Relaxed structures from a DFT study of an ordered monolayer of the silanetriol C10H7F17O3Si (O-H* + R-Si(OH)3 → O-Si(OH)2R* + H2O, R = 1H,1H,2H,2H-perfluorodecyl) on hydroxylated monoclinic ZrO2(-111), with 4.5 bridging OH per nm²; 2.25 molecules per nm², 1 per cell

They can include metastable forms, forms that only their symmetry keeps from distorting, and reference structures, such as a clean host or a free molecule. Many lattices were held, and may come from another functional. Learned potentials proposed many of the starting structures, and made any amorphous part.

A slab (10 C, 17 F, 9 H, 28 O, 1 Si and 12 Zr atoms), relaxed in rev-vdW-DF2 with the first 15 atoms held:
77
Lattice="6.3199 3.705 0 -5.6504 3.705 0 0 0 48" pbc="T T F"
H 0.136 2.003 1
H 1.789 6.415 1.13
O -0.314 2.756 1.398
O -4.024 3.33 1.663
O 5.015 4.129 2.314
Zr -2.287 2.354 2.646
O -1.501 4.382 2.629
O 2.496 4.404 2.561
Zr 3.741 2.632 3.045
Zr 0.575 3.813 3.099
O 1.75 2.014 3.176
Zr 0.501 0.401 3.404
O 0.239 5.845 3.742
O -0.659 2.231 4.025
O -3.4 3.07 4.239
O 3.803 3.019 4.994
O 1.034 3.9 5.322
O 0.236 0.309 5.556
Zr -0.099 5.741 5.864
O -1.41 4.168 6.031
Zr -0.27 2.336 6.186
Zr -3.351 3.551 6.271
O -2.225 1.727 6.452
Zr 2.78 3.847 6.592
O 1.797 1.859 6.874
O 1.65 5.695 7.114
O 4.53 2.881 7.484
O -0.192 2.842 8.202
O -2.999 3.673 8.498
O 2.429 3.743 8.695
Zr 1.525 1.772 9.051
O 0.228 0.168 9.22
Zr 2.064 5.756 9.283
Zr 4.556 3.323 9.454
O -2.253 1.6 9.847
Zr -1.272 3.645 9.806
O 0.143 5.197 9.808
O -2.349 5.485 10.177
O 0.484 2.457 10.759
O 2.227 6.382 11.438
H -3.164 2.896 11.814
H -4.814 3.227 11.83
O -1.604 3.209 11.934
O -0.766 0.505 12.106
Si -0.363 2.167 12.131
H 5.002 3.891 12.848
H 1.514 4.338 12.873
H 1.612 1.814 13.489
C 0.709 2.436 13.637
C 1.104 3.912 13.806
H 0.224 4.515 14.08
F -3.302 2.505 14.24
F 3.372 3.535 14.438
H 0.215 2.066 14.551
C 2.16 4.08 14.879
C 2.439 5.554 15.3
F 1.231 6.148 15.569
F -1.38 3.744 15.931
F 1.819 3.404 16.029
F -3.461 4.389 16.341
F -1.839 1.27 16.405
C -2.951 2.052 16.543
C -2.472 3.538 16.73
F -1.536 6.064 17.414
F 2.696 5.373 17.665
F 0.118 4.748 18.086
C -2.088 3.879 18.214
C -1.164 5.136 18.343
F -1.435 2.814 18.762
F -3.24 4.105 18.909
F 5.873 3.866 19.001
F 3.299 2.853 19.844
C -1.216 5.81 19.755
C 0.002 6.744 20.05
F 1.116 6.02 20.286
F -1.24 4.843 20.72
F 5.384 3.785 21.144

A slab (10 C, 17 F, 9 H, 28 O, 1 Si and 12 Zr atoms), relaxed in rev-vdW-DF2 with the first 15 atoms held:
77
Lattice="6.3199 3.705 0 -5.6504 3.705 0 0 0 48" pbc="T T F"
H 0.136 2.003 1
H 1.789 6.415 1.13
O -0.314 2.756 1.398
O -4.024 3.33 1.663
O 5.015 4.129 2.314
Zr -2.287 2.354 2.646
O -1.501 4.382 2.629
O 2.496 4.404 2.561
Zr 3.741 2.632 3.045
Zr 0.575 3.813 3.099
O 1.75 2.014 3.176
Zr 0.501 0.401 3.404
O 0.239 5.845 3.742
O -0.659 2.231 4.025
O -3.4 3.07 4.239
O 3.801 3.015 4.994
O 1.033 3.898 5.321
O 0.236 0.309 5.555
Zr -0.098 5.74 5.861
O -1.409 4.168 6.04
Zr -0.27 2.334 6.186
Zr -3.353 3.548 6.273
O -2.227 1.727 6.446
Zr 2.777 3.851 6.59
O 1.797 1.856 6.877
O 1.647 5.696 7.117
O 4.532 2.891 7.477
O -0.201 2.824 8.202
O -3.003 3.662 8.503
O 2.429 3.742 8.69
Zr 1.521 1.77 9.051
O 0.233 0.166 9.259
Zr 2.065 5.748 9.302
Zr 4.554 3.314 9.441
Zr -1.276 3.636 9.807
O 0.132 5.194 9.782
O -2.249 1.586 9.864
O -2.353 5.482 10.181
O 0.51 2.505 10.751
O 2.225 6.341 11.469
H -3.159 2.845 11.827
H -4.789 3.24 11.839
O -1.601 3.218 11.933
O -0.595 0.59 12.203
Si -0.296 2.262 12.156
H 2.677 2.138 12.825
H 5.298 3.944 13.007
H 0.879 3.863 13.471
C 0.726 2.781 13.623
C 2.094 2.091 13.761
H -3.654 4.731 14.032
F -0.662 5.81 14.008
F 3.088 4.119 14.527
H 0.144 2.678 14.553
C 2.873 2.776 14.861
C -1.367 5.928 15.188
F -0.537 0.371 15.373
F -1.484 4.683 15.73
F 2.159 2.742 16.04
C 5.12 3.153 16.153
F 1.139 5.177 16.217
F -3.78 3.583 16.631
F 4.297 3.825 16.998
C 0.527 6.098 17.012
C -4.688 3.325 17.617
F 0.399 0.798 18.014
F -0.123 5.461 18.029
F -1.681 2.913 18.13
F 2.542 5.06 18.63
C -3.943 2.691 18.847
F -2.661 4.691 19.049
C -2.538 3.33 19.104
F 1.601 6.567 19.957
C -1.884 2.969 20.476
F -0.619 3.45 20.489
F -1.842 1.627 20.641
F -2.564 3.52 21.503

A slab (10 C, 17 F, 9 H, 28 O, 1 Si and 12 Zr atoms), relaxed in rev-vdW-DF2 with the first 15 atoms held:
77
Lattice="6.3199 3.705 0 -5.6504 3.705 0 0 0 48" pbc="T T F"
H 0.136 2.003 1
H 1.789 6.415 1.13
O -0.314 2.756 1.398
O -4.024 3.33 1.663
O 5.015 4.129 2.314
Zr -2.287 2.354 2.646
O -1.501 4.382 2.629
O 2.496 4.404 2.561
Zr 3.741 2.632 3.045
Zr 0.575 3.813 3.099
O 1.75 2.014 3.176
Zr 0.501 0.401 3.404
O 0.239 5.845 3.742
O -0.659 2.231 4.025
O -3.4 3.07 4.239
O 3.802 3.017 4.995
O 1.034 3.899 5.322
O 0.237 0.309 5.555
Zr -0.099 5.741 5.864
O -1.409 4.168 6.035
Zr -0.269 2.335 6.185
Zr -3.351 3.55 6.272
O -2.225 1.728 6.448
Zr 2.782 3.848 6.593
O 1.797 1.858 6.876
O 1.651 5.694 7.114
O 4.533 2.887 7.485
O -0.195 2.832 8.202
O -3.001 3.672 8.499
O 2.427 3.739 8.696
Zr 1.522 1.773 9.052
O 0.235 0.165 9.238
Zr 2.063 5.75 9.287
Zr 4.558 3.319 9.457
O -2.25 1.597 9.835
Zr -1.277 3.642 9.802
O 0.135 5.193 9.789
O -2.354 5.484 10.184
O 0.486 2.475 10.767
O 2.211 6.302 11.467
H -3.173 2.836 11.82
H -4.822 3.18 11.828
O -1.635 3.187 11.92
O -0.736 0.497 12.055
Si -0.376 2.165 12.126
H 2.207 3.654 12.714
H 2.556 1.926 12.827
H 5.142 3.809 12.836
C 2.096 2.772 13.37
C 0.615 2.501 13.687
F 4.321 2.792 14.197
H 0.156 3.374 14.175
F 3.43 5.29 14.325
H 0.53 1.658 14.394
C 2.979 2.979 14.586
C 2.921 4.394 15.242
F 1.615 4.726 15.473
F 2.737 2.047 15.566
F -1.302 2.8 16.142
F 4.9 3.906 16.509
C 3.707 4.567 16.591
F -3.43 3.108 16.707
C -2.315 2.361 16.951
F 2.966 4.02 17.598
F -1.61 4.894 17.941
F 0.221 3.668 18.224
C -1.886 2.576 18.448
C -1.053 3.884 18.67
F -1.13 1.515 18.854
F -3.012 2.639 19.215
F 0.281 6.279 19.561
C -0.991 4.34 20.169
F 1.369 4.612 20.507
F -2.146 4.992 20.476
C 0.205 5.295 20.487
F -0.87 3.246 20.978
F 0.014 5.854 21.702
